First-principles data

Q: What does r2SCAN+rVV10 give for SrInSnBi (Pmmm, orthorhombic)?
A: The compression modulus is 43 GPa.

Q: What does r2SCAN+U+rVV10 give for TlIn2CrCl6 (P21/c)?
A: The occupation n_6s per Tl atom is 1.9, the thallium 6s band centre (filled states only, valence band top at zero) is -4.28 eV, the occupation n_6p per Tl atom is 0.8, the occupation n_5s per In atom is 1.8, the indium 5s band centre (filled states only, valence band top at zero) is -2.22 eV and the occupation n_5p per In atom is 0.9.

Task: estimate the r2SCAN+rVV10 result for TlCu(CO3)(OH) (P63/m).
Answer: magnetic moment at the Cu site 0.70 μB

Task: estimate the r2SCAN result for Sc2Pt2Ga3Ge (Cm, monoclinic).
Answer: mean Bader charge on scandium atoms 1.60 e, mean Bader charge on platinum atoms -1.64 e, mean Bader charge on gallium atoms 0.10 e and mean Bader charge on germanium atoms -0.23 e

Task: estimate the r2SCAN shifted to the HSE06 gap result for LiScCoSb (F-43m, cubic).
Answer: α_direct at λ = 589 nm 38 per μm and ideal solar cell efficiency for a 0.5 μm thick absorber with direct absorption only 22.7 %

Task: estimate the r2SCAN result for CuNb2O6 (C2/m).
Answer: conduction-band effective mass 4.10 mₑ

Q: What does r2SCAN+rVV10 give for Cs3Tb2YSe6 (C2/m, monoclinic)?
A: The electron effective mass along the a axis is 0.43 mₑ, the electron effective mass along b is 0.43 mₑ and the out-of-plane (⊥ ab) electron effective mass m* is 0.57 mₑ.

Task: estimate the r2SCAN result for Ba4Mg3Al (P4/mmm, tetragonal).
Answer: ωp 3.19 eV, Fermi-surface rms average of vF 4.46 ×10⁵ m/s, electrical resistivity times electron MFP 22.3 ×10⁻¹⁶ Ω m², ωp,min 2.56 eV, largest intraband plasma frequency 3.46 eV and product of resistivity and electron mean free path along the most favourable axis 19.1 ×10⁻¹⁶ Ω m²

Task: estimate the r2SCAN result for AgSeF6 (Fm-3m, cubic).
Answer: magnetization M 0.0 Bohr magnetons per atom

Q: What does r2SCAN give for V3Cr (Immm, orthorhombic) (remark: elastically unstable)?
A: The density ρ is 6.69 g/cc.

In experiments on BaMg2Bi2 (Al2CaSi2 type, P-3m1), the density is 5.95 g/cm³ (X-ray density).
Q: What does r2SCAN+rVV10 give for BaMg2Bi2 (Fddd, orthorhombic)?
A: The E above hull is 87 meV atom⁻¹, the crystal binding energy relative to isolated atoms is 2.90 eV/atom, the density ρ is 5.79 g/cc and the formation energy per atom including spin-orbit coupling is -0.682 eV/atom.

Task: estimate the r2SCAN result for Zr5RuCu4 (P4/mmm, tetragonal).
Answer: reflectivity (450 nm) 43 %, reflectivity (550 nm) 50 %, reflectivity (633 nm) 53 % and reflectivity (650 nm) 54 %

Task: estimate the r2SCAN result for SrNbO3 (Cmcm, orthorhombic) (remark: metallic, and in good metals electrons carry most of the heat).
Answer: ratio of bulk modulus to shear modulus 2.04, longitudinal wave speed cL 6.98 km s⁻¹, shear wave velocity 3.80 km s⁻¹, Debye sound velocity vD 4.24 km s⁻¹, Debye temperature (ΘD) 529 K and theoretical minimum κL 1.4 W/(m·K)

Q: What does r2SCAN give for La2Al3Sn (Pmm2)?
A: The computed Eg is 0.0 eV.

Q: What does r2SCAN+rVV10 give for Ba8Bi5As (I-4, tetragonal)?
A: The elastic shear modulus is 13.3 GPa, the modulus of elasticity is 34.6 GPa, the Poisson ratio is 0.30, the density ρ is 6.40 g/cc, the bulk modulus (K) is 28.6 GPa and the universal anisotropy index A^U is 0.86.

Task: estimate the r2SCAN result for Yb4Zr3O12 (P1, triclinic).
Answer: mean Bader charge on ytterbium atoms 2.15 e, mean Bader charge on zirconium atoms 2.67 e and mean Bader charge on oxygen atoms -1.38 e

Q: What does r2SCAN give for Y2Pd6Sb3 (P-62m, hexagonal)?
A: The volume-normalized absorption cross section of a small nanosphere in water (400–700 nm) is 20 μm²/μm³ and the volume-normalized absorption cross section of a small nanosphere in water (700–1350 nm) is 5.6 μm²/μm³.

Task: estimate the r2SCAN result for Sc4IrPd2Sn (R-3m, rhombohedral).
Answer: unscreened intraband plasma energy 4.04 eV, minimum unscreened ħω_p over polarizations 3.34 eV, lowest plasmon energy 12.97 eV, Q_LSP (−ε′/ε″) at 633 nm 0.18, total solar absorptance of an opaque surface 44 % and T_vis of a 10 nm film 41 %

Q: What does r2SCAN+rVV10 give for K4IBr3 (Pm-3m, cubic)?
A: The conduction-band effective mass is 0.38 mₑ.

Task: estimate the r2SCAN shifted to the HSE06 gap result for Na2NpGeO6 (P42/m, tetragonal).
Answer: ordinary-ray index of refraction at a wavelength of 589 nm 1.83 and refractive index along the c axis at 589 nm 1.77

Q: What does r2SCAN give for CaPdAl11 (C2/m, monoclinic)?
A: The volume-normalized absorption cross section of a small nanosphere in water (400–700 nm) is 6.7 μm²/μm³ and the volume-normalized absorption cross section of a small nanosphere in water (700–1350 nm) is 1.8 μm²/μm³.

Q: What does r2SCAN give for Mg5Pd6In (Immm, orthorhombic)?
A: The Fermi-level DOS projected onto Pd 4d orbitals (per eV per Pd atom) is 0.22, the Fermi-level DOS projected onto In 5s orbitals (per eV per In atom) is 0.080 and the Fermi-level DOS projected onto In 5p orbitals (per eV per In atom) is 0.70.

Q: What does r2SCAN+rVV10 give for KLaMgBr6 (P-31c, trigonal)?
A: The occupation n_3p per K atom is 6.0, the potassium 3p band centre (filled states only, valence band top at zero) is -11.53 eV, the occupation n_5d per La atom is 1.6, the occupation n_4f per La atom is 0.2, the lanthanum 4f band centre (filled states only, valence band top at zero) is -0.56 eV and the occupation n_4p per Br atom is 5.6.

Task: estimate the r2SCAN result for Pd12Au3In (P4/mmm).
Answer: shortest Pd–Au bond length 2.80 Å, dNN(Pd–Pd) 2.80 Å and shortest Pd–In bond length 2.81 Å